Calculated properties

We ran MEAM (force field) on TiNi8(101) (I4/mmm, tetragonal) (film 12.7 angstroms in thickness) and found that its surface energy γ is 2.09 J m-2.
When the (10-10) surface of ScIrGa (P-62m) (18.2 Å film) is calculated with r²SCAN+SOC, the surface energy γ is 1.75 J m-2.
When TiTaSb(001) (I4/mmm, tetragonal) (film 14.3 angstroms in thickness) is calculated with DFT (PBEsol), the surface energy γ is 0.91 J m-2.
We ran PET-OMat-S (machine-learned potential) on Al5Se8(001) (F-43m, cubic) (film 10.4 angstroms in thickness) and found that its surface energy γ is 0.05 J m-2.
When Sc5AlN6(010) (Cmmm, orthorhombic) (film 13.2 angstroms in thickness) is calculated with PET-OMAD-S (machine-learned potential), the surface energy γ is 1.22 J m-2.
When Sc4NbCo5(110) (P4/mmm, tetragonal) (film 8.7 angstroms in thickness) is calculated with r²SCAN+rVV10 (remark: doubtful: it includes the strain energy of another functional's geometry), the surface energy γ is 2.17 J m-2.
When Nb5Se4(110) (I4/m, tetragonal) (film 20.9 angstroms in thickness) is calculated with hybrid DFT (HSE06) (remark: doubtful: it includes the strain energy of another functional's geometry), the surface energy γ is 0.62 J m-2.
We ran PET-OMat-S (machine-learned potential) on La5NS4(110) (I4/mmm, tetragonal) (film 5.7 angstroms in thickness) and found that its surface energy γ is 0.50 J m-2.
We ran hybrid DFT (HSE06) on the (010) surface of PbSnS2 (C2/m) (12.3 Å film) (remark: doubtful: it includes the strain energy of another functional's geometry) and found that its surface energy γ is 0.11 J m-2.
When Hf4FePt(101) (P4/mcc, tetragonal) (film 4.2 angstroms in thickness) is calculated with r²SCAN+rVV10, the surface energy γ is 2.17 J m-2.
When CoPt2(110) (I4/mmm, tetragonal) (film 5.7 angstroms in thickness) is calculated with PET-OMat-S (machine-learned potential), the surface energy γ is 2.19 J m-2.
We ran MS-B86bl on ZrZn3(0001) (P63/mmc, hexagonal) (film 6.5 angstroms in thickness) (remark: doubtful: it includes the strain energy of another functional's geometry) and found that its surface energy γ is 1.51 J m-2.
When the (010) surface of MgPdF4 (Cmmm) (13.3 Å film) is calculated with hybrid DFT (HSE06) (remark: doubtful: it includes the strain energy of another functional's geometry), the surface energy γ is 0.15 J m-2.
When PdNi3GeSi(11-20) (P3m1, trigonal) (film 5.9 angstroms in thickness) is calculated with hybrid DFT (HSE06) (remark: doubtful: it includes the strain energy of another functional's geometry), the surface energy γ is 1.64 J m-2.
We ran hybrid DFT (HSE06) on HfCoPt2(100) (I4/mmm, tetragonal) (film 7.8 angstroms in thickness) (remark: doubtful: it includes the strain energy of another functional's geometry) and found that its surface energy γ is 2.50 J m-2.
When V3Cr(010) (Immm, orthorhombic) (film 8.3 angstroms in thickness) is calculated with DFT (PBEsol), the surface energy γ is 2.87 J m-2.
When the (100) surface of In2AlAsSb2 (I-4m2) (6.6 Å film) is calculated with hybrid DFT (HSE06), the surface energy γ is 0.55 J m-2.
When ZrIr2In(100) (I4/mmm, tetragonal) (film 6.4 angstroms in thickness) is calculated with HSE12s+SOC (remark: doubtful: it includes the strain energy of another functional's geometry), the surface energy γ is 2.24 J m-2.
We ran hybrid DFT (HSE06) on the (001) surface of α-TeVO4 (P21/c) (18.1 Å film) and found that its surface energy γ is 0.44 J m-2.
When CaIr2B2(010) (Fddd, orthorhombic) (film 4.6 angstroms in thickness) is calculated with DFT (PBEsol), the surface energy γ is 2.01 J m-2.
We ran MACE-MPA-0 (machine-learned potential) on Ca3Zn2Si4(010) (C2/m, monoclinic) (film 6.1 angstroms in thickness) (remark: doubtful: the cell's symmetry or starting geometry may have kept it from a lower structure) and found that its surface energy γ is 0.98 J m-2.
We ran hybrid DFT (HSE06) on ordered Hf0.5Zr0.5N(11-20) (P63/mmc, hexagonal) (film 6.3 angstroms in thickness) (remark: doubtful: it includes the strain energy of another functional's geometry) and found that its surface energy γ is 2.67 J m-2.
We ran PET-OMat-S (machine-learned potential) on Au3Cu(100) (Pmmn, orthorhombic) (film 11.6 angstroms in thickness) and found that its surface energy γ is 0.77 J m-2.
We ran OFR2 on SrRu2Ge2(101) (I4/mmm, tetragonal) (film 7.9 angstroms in thickness) (remark: doubtful: it includes the strain energy of another functional's geometry) and found that its surface energy γ is 1.68 J m-2.